## In3Rb2 (I4/mmm, #139), (110) surface, terminated by In over RbIn
DFT (r2SCAN) results
vacuum work function: 3.3 eV

## AgRu2P4O14 (P-1, #2), (01-1) surface, terminated by O over P and O
DFT (r2SCAN) results
vacuum work function: 8.2 eV

## Sr6Ge5N2 (Pmmn), (001) surface, ending in 2 Sr over Ge
DFT (r2SCAN) results
vacuum work function: 1.8 eV

## Cr2Sm2C3 (C2/m, #12), (100) surface, terminated by Sm over Cr
DFT (r2SCAN) results
vacuum work function: 3.2 eV

## Zr23S32 (P1), (001) surface, ending in Zr2S4 over 2 Zr
DFT (r2SCAN) results
vacuum work function: 4.9 eV

## XA-type CoFe2Si, (100) surface, terminated by FeSi over FeCo
DFT (r2SCAN) results
vacuum work function: 4.0 eV

## Ba3ZrRuO7 (I4mm), (103) surface, ending in O over RuO
DFT (r2SCAN) results
vacuum work function: 5.1 eV

## LaPd2Ga3 (P6/mmm), (10-11) surface, ending in Pd over Ga
DFT (r2SCAN) results
vacuum work function: 4.3 eV

## PbTe (Pm-3m, #221), (221) surface, terminated by a half-occupied layer of Pb over Te
r2SCAN+rVV10 results
vacuum work function: 4.6 eV
experiment: PbTe (cubic, Fm-3m): work function = 5 eV (298 K)

## GaIn3N4 (Cm, #8), (001) surface, terminated by a half-occupied layer of In over N
DFT (r2SCAN) results
vacuum work function: 4.9 eV

## ScRh4In3 (I4/mmm), (001) surface, ending in half a plane of In over 2 Rh
DFT (r2SCAN) results
vacuum work function: 4.1 eV

## B2 PdSc, (111) surface, terminated by a half-occupied layer of Pd over Sc
DFT (r2SCAN) results
vacuum work function: 3.4 eV

## NiP (Cmc21, #36), (001) surface, terminated by 2 P over 2 Ni
DFT (r2SCAN) results
vacuum work function: 5.3 eV

## Zr4GeN2 (Cmcm), (100) surface, ending in Zr4GeN2 over Zr4GeN2
DFT (r2SCAN) results
vacuum work function: 3.4 eV

## C14 Laves phase Re2Sc, (10-11) surface, terminated by Re over ScRe
DFT (r2SCAN) results
vacuum work function: 3.5 eV

## Ca4MgAu (F-43m), (110) surface, ending in Mg over 5 Ca
DFT (r2SCAN) results
vacuum work function: 2.9 eV

## Sn4Rh (P3121, #152), (0001) surface, terminated by 2 Sn over Sn
DFT (r2SCAN) results
vacuum work function: 4.5 eV

## VGe2 (P6222), (10-10) surface, ending in half a plane of Ge over V
DFT (r2SCAN) results
vacuum work function: 4.4 eV

## Zr2Mg (R-3m, #166), (0001) surface, terminated by a half-occupied layer of Mg over Zr
DFT (r2SCAN) results
vacuum work function: 3.1 eV

## alpha-Ca, (110) surface, terminated by Ca over Ca
DFT (r2SCAN) results
vacuum work function: 2.9 eV
experiment: Ca (Fm-3m): work function = 2.87 eV (photoelectric)

## Fe3Hf2Sc (P4/mmm, #123), (001) surface, terminated by Sc over Fe
DFT (r2SCAN) results
vacuum work function: 3.1 eV

## D022 InPd3, (112) surface, terminated by InPd3 over InPd3
DFT (r2SCAN) results
vacuum work function: 4.8 eV

## Ru3Al2B2 (Cmmm), (111) surface, ending in B over Ru
DFT (r2SCAN) results
vacuum work function: 5.0 eV

## HgGeTe (P3m1, #156), (0001) surface, terminated by a half-occupied layer of Hg over Te
r2SCAN+rVV10 results
vacuum work function: 4.8 eV

## PtCaGe2 (Cmcm, #63), (001) surface, terminated by a half-occupied layer of CaGe2 over Ge
DFT (r2SCAN) results
vacuum work function: 3.6 eV

## TaTi5C5 (C2/m, #12), (010) surface, terminated by TaTi5C5 over TaTi5C5
DFT (r2SCAN) results
vacuum work function: 3.8 eV

## Sn3Sc (Cmcm, #63), (010) surface, terminated by 2 Sn over Sc
DFT (r2SCAN) results
vacuum work function: 4.4 eV

## Cu3AsO4 (P-43m), (331) surface, ending in 2 O over CuAs (out of Cu3As) and O
DFT (r2SCAN) results
vacuum work function: 4.9 eV

## Ga2CoZr6 (P-62m, #189), (0001) surface, terminated by Zr3Ga2 over Zr3Co
DFT (r2SCAN) results
vacuum work function: 3.3 eV

## InCuNd (P-62m, #189), (11-21) surface, terminated by CuIn over Nd
DFT (r2SCAN) results
vacuum work function: 3.9 eV

## HgIn4Te2Se (P2/m), (100) surface, ending in 2 In over 2 Te
r2SCAN+rVV10 results
vacuum work function: 4.3 eV

## BiAg2SrF8 (P-1, #2), (-122) surface, terminated by BiAg2SrF8 over BiAg2SrF8
DFT (r2SCAN) results
vacuum work function: 6.0 eV